{"formula": "single Nb adatom at a type-A step edge (square microfacet) of Al(111)", "xc": "r2SCAN+rVV10", "remark": "the adatom is metastable, as it's lower once it enters or rearranges the surface; functionals disagree on its spin", "energy at the lower step edge relative to the terrace [eV]": -1.494}
{"formula": "single silver adatom at a close-packed step of Pt(100)", "xc": "DFT (PBEsol)", "energy at the lower step edge relative to the terrace [eV]": -0.174}
{"formula": "single Sb adatom at a type-A step edge (square microfacet) of Ag(111)", "xc": "DFT (PBEsol)", "energy at the lower step edge relative to the terrace [eV]": -0.887}
{"formula": "a single Ti adatom at a close-packed step of fcc Co(100)", "xc": "r2SCAN+rVV10", "energy at the lower step edge relative to the terrace [eV]": -0.739}
{"formula": "single Ir adatom at a type-A step edge (square microfacet) of Os(0001)", "xc": "r2SCAN+rVV10", "energy at the lower step edge relative to the terrace [eV]": -1.556}
{"formula": "single Cu adatom at a type-A step edge (square microfacet) of Mg(0001)", "xc": "RPBE", "remark": "the adatom is metastable, as it's lower once it enters or rearranges the surface", "energy at the lower step edge relative to the terrace [eV]": -0.697}
{"formula": "single Al adatom at a type-A step edge (square microfacet) of Ti(0001)", "xc": "RPBE", "energy at the lower step edge relative to the terrace [eV]": -0.573}
{"formula": "a single W adatom at a close-packed step of Nb(110)", "xc": "r2SCAN+rVV10", "remark": "the adatom is metastable, as it's lower once it enters or rearranges the surface; the program warned about an electronic state; the slab's magnetism may be an artefact", "energy at the lower step edge relative to the terrace [eV]": -1.292}
{"formula": "isolated Ag(ads) at step B (triangular microfacet) of Ir(111)", "xc": "RPBE", "energy at the lower step edge relative to the terrace [eV]": -0.332}
{"formula": "single copper adatom at a close-packed step of Pd(100)", "xc": "RPBE", "remark": "the slab's magnetism may be an artefact", "energy at the lower step edge relative to the terrace [eV]": -0.248}
{"formula": "single Pt adatom at a type-A step edge (square microfacet) of Rh(111)", "xc": "r2SCAN+rVV10", "remark": "the slab's magnetism may be an artefact", "energy at the lower step edge relative to the terrace [eV]": -1.188}
{"formula": "isolated Au(ads) at step B (triangular microfacet) of Zr(0001)", "xc": "RPBE", "remark": "the program warned about an electronic state; the slab's magnetism may be an artefact", "energy at the lower step edge relative to the terrace [eV]": -0.163}